{"formula": "low-density amorphous InGaZnO₄ (mass density 5.24 g/cm³) containing an H_i defect", "case": "charge -1, as a hydroxyl whose O is bonded to Zn at 2.05 Å, In at 2.16 Å, with the next O 2.98 Å from H", "xc": "r2SCAN meta-GGA", "remark": "a learned potential made the glass; this method's wavenumbers just missed their lab check", "O-H stretching frequency in the harmonic approximation [1/cm]": 3792, "O–H bond length [Å]": 0.962, "net Bader charge of H [e]": 0.55}
{"formula": "amorphous indium zinc oxide (In:Zn = 1:2 in atomic ratio) with interstitial hydrogen", "case": "charge +1, as a hydroxyl whose O is bonded to Zn at 1.98 Å, Zn at 2.17 Å, In at 2.21 Å, with the next O 1.62 Å from H", "xc": "r2SCAN meta-GGA", "remark": "a learned potential made the glass; this method's wavenumbers just missed their lab check", "O-H stretching frequency in the harmonic approximation [1/cm]": 3006, "O–H bond length [Å]": 0.999, "net Bader charge of H [e]": 0.61}
{"formula": "amorphous indium tungsten oxide (In:W = 14:1 in atomic ratio) with interstitial hydrogen", "case": "charge -1, as a hydroxyl whose O is bonded to In at 2.18 Å, In at 2.23 Å, In at 2.36 Å, with the next O 1.6 Å from H", "xc": "r2SCAN meta-GGA", "remark": "a learned potential made the glass; this method's wavenumbers just missed their lab check", "O-H stretching frequency in the harmonic approximation [1/cm]": 2783, "O–H bond length [Å]": 1.013, "net Bader charge of H [e]": 0.60}
{"formula": "interstitial H in a non-crystalline In-Ga-Zn mixed oxide (In:Ga:Zn = 1:4:1 by moles of metal)", "case": "charge -1, as a hydroxyl whose O is bonded to Ga at 2.02 Å, In at 2.17 Å, Zn at 2.23 Å, with the next O 2.36 Å from H", "xc": "r2SCAN meta-GGA", "remark": "a learned potential made the glass; this method's wavenumbers just missed their lab check", "O-H stretching frequency in the harmonic approximation [1/cm]": 3698, "O–H bond length [Å]": 0.969, "net Bader charge of H [e]": 0.59}
{"formula": "interstitial H in a non-crystalline In-Ga-Zn mixed oxide (In:Ga:Zn = 4:2:3 by moles of metal)", "case": "charge +1, as a hydroxyl whose O is bonded to Zn at 2.03 Å, Zn at 2.05 Å, In at 2.26 Å, with the next O 2.06 Å from H", "xc": "r2SCAN meta-GGA", "remark": "a learned potential made the glass; this method's wavenumbers just missed their lab check", "O-H stretching frequency in the harmonic approximation [1/cm]": 3478, "O–H bond length [Å]": 0.979, "net Bader charge of H [e]": 0.59}
{"formula": "interstitial H in a non-crystalline In-Ga-Zn mixed oxide (In:Ga:Zn = 10:1:1 by moles of metal)", "case": "charge -1, as a hydroxyl whose O is bonded to Zn at 2.14 Å, In at 2.24 Å, In at 2.38 Å, with the next O 1.8 Å from H", "xc": "r2SCAN meta-GGA", "remark": "a learned potential made the glass; this method's wavenumbers just missed their lab check", "O-H stretching frequency in the harmonic approximation [1/cm]": 3246, "O–H bond length [Å]": 0.988, "net Bader charge of H [e]": 0.60}
{"formula": "interstitial H in amorphous In-Ga-Zn oxide (In:Ga:Zn = 1:3:6)", "case": "charge +1, as a hydroxyl whose O is bonded to Zn at 1.98 Å, Zn at 2.05 Å, Zn at 2.08 Å, with the next O 1.61 Å from H", "xc": "r2SCAN meta-GGA", "remark": "a learned potential made the glass; this method's wavenumbers just missed their lab check", "O-H stretching frequency in the harmonic approximation [1/cm]": 3042, "O–H bond length [Å]": 0.997, "net Bader charge of H [e]": 0.62}
{"formula": "interstitial H in amorphous In-Sn-Zn oxide (In:Sn:Zn = 3:1:2)", "case": "charge -1, as a hydroxyl whose O is bonded to Zn at 2.09 Å, Zn at 2.09 Å, In at 2.10 Å, with the next O 1.49 Å from H", "xc": "r2SCAN meta-GGA", "remark": "a learned potential made the glass; this method's wavenumbers just missed their lab check", "O-H stretching frequency in the harmonic approximation [1/cm]": 2275, "O–H bond length [Å]": 1.042, "net Bader charge of H [e]": 0.62}
{"formula": "amorphous gallium zinc oxide (Ga:Zn = 1:5 in atomic ratio) with interstitial hydrogen", "case": "charge -1, as a hydroxyl whose O is bonded to Zn at 2.01 Å, Zn at 2.03 Å, Zn at 2.06 Å, with the next O 1.84 Å from H", "xc": "r2SCAN meta-GGA", "remark": "a learned potential made the glass; this method's wavenumbers just missed their lab check", "O-H stretching frequency in the harmonic approximation [1/cm]": 3424, "O–H bond length [Å]": 0.980, "net Bader charge of H [e]": 0.60}
{"formula": "amorphous gallium zinc oxide (Ga:Zn = 1:1 in atomic ratio) with interstitial hydrogen", "case": "charge +1, as a hydroxyl whose O is bonded to Ga at 1.85 Å, Zn at 2.01 Å, with the next O 1.57 Å from H", "xc": "r2SCAN meta-GGA", "remark": "a learned potential made the glass; this method's wavenumbers just missed their lab check", "O-H stretching frequency in the harmonic approximation [1/cm]": 2877, "O–H bond length [Å]": 1.007, "net Bader charge of H [e]": 0.63}
{"formula": "interstitial H in a non-crystalline In-Ga-Zn mixed oxide (In:Ga:Zn = 2:1:2 by moles of metal)", "case": "charge -1, as a hydroxyl whose O is bonded to Zn at 2.01 Å, In at 2.25 Å, with the next O 1.81 Å from H", "xc": "r2SCAN meta-GGA", "remark": "a learned potential made the glass; this method's wavenumbers just missed their lab check", "O-H stretching frequency in the harmonic approximation [1/cm]": 3396, "O–H bond length [Å]": 0.981, "net Bader charge of H [e]": 0.59}
{"formula": "amorphous indium gallium oxide (In:Ga = 2:1 in atomic ratio) with interstitial hydrogen", "case": "charge +1, as a hydroxyl whose O is bonded to In at 2.22 Å, Ga at 2.22 Å, In at 2.43 Å, with the next O 2.42 Å from H", "xc": "r2SCAN meta-GGA", "remark": "a learned potential made the glass; this method's wavenumbers just missed their lab check", "O-H stretching frequency in the harmonic approximation [1/cm]": 3664, "O–H bond length [Å]": 0.971, "net Bader charge of H [e]": 0.57}
{"formula": "interstitial H in amorphous In-Ga-Sn-Zn oxide (In:Ga:Sn:Zn = 2:1:1:2)", "case": "charge +1, as a hydroxyl whose O is bonded to Sn at 2.14 Å, In at 2.26 Å, Zn at 2.48 Å, with the next O 2.21 Å from H", "xc": "r2SCAN meta-GGA", "remark": "a learned potential made the glass; this method's wavenumbers just missed their lab check", "O-H stretching frequency in the harmonic approximation [1/cm]": 3621, "O–H bond length [Å]": 0.974, "net Bader charge of H [e]": 0.59}
{"formula": "amorphous indium silicon oxide (In:Si = 5:1 in atomic ratio) with interstitial hydrogen", "case": "charge +1, as a hydroxyl whose O is bonded to In at 2.18 Å, In at 2.26 Å, In at 2.50 Å, with the next O 1.69 Å from H", "xc": "r2SCAN meta-GGA", "remark": "a learned potential made the glass; this method's wavenumbers just missed their lab check", "O-H stretching frequency in the harmonic approximation [1/cm]": 3170, "O–H bond length [Å]": 0.991, "net Bader charge of H [e]": 0.59}
{"formula": "interstitial H in a non-crystalline In-Ga-Zn mixed oxide (In:Ga:Zn = 1:2:1 by moles of metal)", "case": "charge +1, as a hydroxyl whose O is bonded to Ga at 1.88 Å, In at 2.11 Å, with the next O 1.61 Å from H", "xc": "r2SCAN meta-GGA", "remark": "a learned potential made the glass; this method's wavenumbers just missed their lab check", "O-H stretching frequency in the harmonic approximation [1/cm]": 2904, "O–H bond length [Å]": 1.005, "net Bader charge of H [e]": 0.63}
{"formula": "a-In₂O₃:H_i", "case": "charge -1, as a hydroxyl whose O is bonded to In at 2.24 Å, In at 2.27 Å, with the next O 2.04 Å from H", "xc": "r2SCAN meta-GGA", "remark": "a learned potential made the glass; this method's wavenumbers just missed their lab check", "O-H stretching frequency in the harmonic approximation [1/cm]": 3386, "O–H bond length [Å]": 0.985, "net Bader charge of H [e]": 0.59}
{"formula": "interstitial H in a non-crystalline In-Ga-Zn mixed oxide (In:Ga:Zn = 2:3:1 by moles of metal)", "case": "charge -1, as a hydroxyl whose O is bonded to In at 2.07 Å, In at 2.19 Å, with the next O 1.55 Å from H", "xc": "r2SCAN meta-GGA", "remark": "a learned potential made the glass; this method's wavenumbers just missed their lab check", "O-H stretching frequency in the harmonic approximation [1/cm]": 2905, "O–H bond length [Å]": 1.005, "net Bader charge of H [e]": 0.63}
{"formula": "interstitial H in a non-crystalline In-Ga-Zn mixed oxide (In:Ga:Zn = 5:1:3 by moles of metal)", "case": "charge -1, as a hydroxyl whose O is bonded to Zn at 2.13 Å, In at 2.29 Å, In at 2.31 Å, with the next O 2.42 Å from H", "xc": "r2SCAN meta-GGA", "remark": "a learned potential made the glass; this method's wavenumbers just missed their lab check", "O-H stretching frequency in the harmonic approximation [1/cm]": 3752, "O–H bond length [Å]": 0.965, "net Bader charge of H [e]": 0.55}
{"formula": "interstitial H in amorphous In-Zn oxide (In:Zn = 2:1)", "case": "charge +1, as a hydroxyl whose O is bonded to Zn at 2.05 Å, In at 2.20 Å, with the next O 2.12 Å from H", "xc": "r2SCAN meta-GGA", "remark": "a learned potential made the glass; this method's wavenumbers just missed their lab check", "O-H stretching frequency in the harmonic approximation [1/cm]": 3656, "O–H bond length [Å]": 0.969, "net Bader charge of H [e]": 0.54}
{"formula": "interstitial H in a non-crystalline In-Ga-Zn mixed oxide (In:Ga:Zn = 2:1:3 by moles of metal)", "case": "charge +1, as a hydroxyl whose O is bonded to In at 2.20 Å, Zn at 2.26 Å, In at 2.40 Å, with the next O 1.64 Å from H", "xc": "r2SCAN meta-GGA", "remark": "a learned potential made the glass; this method's wavenumbers just missed their lab check", "O-H stretching frequency in the harmonic approximation [1/cm]": 2913, "O–H bond length [Å]": 1.005, "net Bader charge of H [e]": 0.61}
{"formula": "interstitial H in amorphous In-Ga-Zn oxide (In:Ga:Zn = 2:1:1)", "case": "charge -1, as a hydroxyl whose O is bonded to Zn at 2.03 Å, In at 2.12 Å, In at 2.59 Å, with the next O 2.32 Å from H", "xc": "r2SCAN meta-GGA", "remark": "a learned potential made the glass; this method's wavenumbers just missed their lab check", "O-H stretching frequency in the harmonic approximation [1/cm]": 3580, "O–H bond length [Å]": 0.975, "net Bader charge of H [e]": 0.59}
{"formula": "amorphous indium zinc oxide (In:Zn = 1:3 in atomic ratio) with interstitial hydrogen", "case": "charge +1, as a hydroxyl whose O is bonded to Zn at 2.04 Å, Zn at 2.07 Å, In at 2.31 Å, with the next O 1.64 Å from H", "xc": "r2SCAN meta-GGA", "remark": "a learned potential made the glass; this method's wavenumbers just missed their lab check", "O-H stretching frequency in the harmonic approximation [1/cm]": 2940, "O–H bond length [Å]": 1.005, "net Bader charge of H [e]": 0.61}
{"formula": "amorphous indium gallium oxide (In:Ga = 1:5 in atomic ratio) with interstitial hydrogen", "case": "charge +1, as a hydroxyl whose O is bonded to Ga at 1.86 Å, In at 2.25 Å, with the next O 1.76 Å from H", "xc": "r2SCAN meta-GGA", "remark": "a learned potential made the glass; this method's wavenumbers just missed their lab check", "O-H stretching frequency in the harmonic approximation [1/cm]": 3370, "O–H bond length [Å]": 0.982, "net Bader charge of H [e]": 0.62}
{"formula": "a-Ga₂O₃:H_i", "case": "charge +1, as a hydroxyl whose O is bonded to Ga at 2.01 Å, Ga at 2.07 Å, with the next O 2.2 Å from H", "xc": "r2SCAN meta-GGA", "remark": "a learned potential made the glass; this method's wavenumbers just missed their lab check", "O-H stretching frequency in the harmonic approximation [1/cm]": 3615, "O–H bond length [Å]": 0.974, "net Bader charge of H [e]": 0.61}